Simulation summary

Task: estimate the HSE06 result for Al-site Pd (PdAl) in α-aluminium oxide (R-3c, rhombohedral) (N↑ − N↓ equivalent to 0 μB at q = +1 and 1 μB at q = 0) (remark: such values missed their lab check).
Answer: E_rel (q = +1, from the q = 0 geometry) 1.30 eV, S (q = +1, from the q = 0 geometry) 17, 1D effective phonon energy ħΩ, charge +1, +1/0 CCD 67 meV, E_rel (q = 0, from the q = +1 geometry) 1.42 eV, S (q = 0, from the q = +1 geometry) 19 and 1D effective phonon energy ħΩ, charge 0, +1/0 CCD 65 meV

Task: estimate the r²SCAN result for Cr on Ga's site in zinc-blende GaAs (F-43m) (net spin 2 μB at charge +1 and 3 μB at charge 0) (remark: may be a broken-symmetry spin state; such values missed their lab check).
Answer: E_rel (q = +1, from the q = 0 geometry) 0.13 eV, S (q = +1, from the q = 0 geometry) 9.4, 1D effective phonon energy ħΩ, charge +1, +1/0 CCD 12 meV, E_rel (q = 0, from the q = +1 geometry) 0.14 eV, S (q = 0, from the q = +1 geometry) 9.7 and 1D effective phonon energy ħΩ, charge 0, +1/0 CCD 13 meV

Task: estimate the r²SCAN result for an O-site vacancy paired with Hf-site In (VO–InHf) in baddeleyite-type hafnium dioxide (O site in a shell of 3 Hf, mean radius 2.08 Å, charge states 0 and -1 with net moments of 1 μB and 0 μB respectively) (remark: one charge is never the lowest (negative U); such values missed their lab check).
Answer: E_rel (q = 0, from the q = -1 geometry) 1.37 eV and E_rel (q = -1, from the q = 0 geometry) 1.41 eV

Q: What does DD-r2SCAN give for S on Si's site next to interstitial Ni in diamond cubic Si (Fd-3m) (net spin 0 μB at charge +2 and 1 μB at charge +1) (remark: such values missed their lab check)?
A: The E_rel (q = +2, from the q = +1 geometry) is 0.09 eV, the S (q = +2, from the q = +1 geometry) is 4.3, the 1D effective phonon energy ħΩ, charge +2, +2/+1 CCD is 22 meV, the E_rel (q = +1, from the q = +2 geometry) is 0.07 eV, the S (q = +1, from the q = +2 geometry) is 3.6 and the 1D effective phonon energy ħΩ, charge +1, +2/+1 CCD is 21 meV.

Q: What does DD-r2SCAN give for Fe on Si's site in alpha-quartz SiO2 (P3221) (net spin 5 μB at charge -1 and 4 μB at charge -2) (remark: such values missed their lab check)?
A: The E_rel (q = -1, from the q = -2 geometry) is 1.32 eV, the S (q = -1, from the q = -2 geometry) is 27, the 1D effective phonon energy ħΩ, charge -1, -1/-2 CCD is 40 meV, the E_rel (q = -2, from the q = -1 geometry) is 1.25 eV, the S (q = -2, from the q = -1 geometry) is 28 and the 1D effective phonon energy ħΩ, charge -2, -1/-2 CCD is 36 meV.

Task: estimate the HISS result for interstitial N (N_i) in 4H-silicon carbide (net spin moment: 1 μB for charge 0, 0 μB for charge -1, metastable defect configuration for charge 0) (remark: such values missed their lab check).
Answer: E_rel (q = 0, from the q = -1 geometry) 1.37 eV and E_rel (q = -1, from the q = 0 geometry) 1.47 eV

Task: estimate the HSE06 result for Si-site Al (AlSi) in beta-silicon nitride (N↑ − N↓ equivalent to 1 μB at q = 0 and 0 μB at q = -1) (remark: from an extrapolated curve; such values missed their lab check).
Answer: E_rel (q = 0, from the q = -1 geometry) 0.71 eV and S (q = 0, from the q = -1 geometry) 10

Q: What does HSE06 give for Ga-site Na (NaGa) in alpha-gallium(III) nitride (N↑ − N↓ equivalent to 3 μB at q = +1 and 2 μB at q = 0) (remark: the spin is unsure; such values missed their lab check)?
A: The E_rel (q = +1, from the q = 0 geometry) is 0.42 eV, the S (q = +1, from the q = 0 geometry) is 10, the 1D effective phonon energy ħΩ, charge +1, +1/0 CCD is 32 meV, the E_rel (q = 0, from the q = +1 geometry) is 0.43 eV, the S (q = 0, from the q = +1 geometry) is 9.7 and the 1D effective phonon energy ħΩ, charge 0, +1/0 CCD is 35 meV.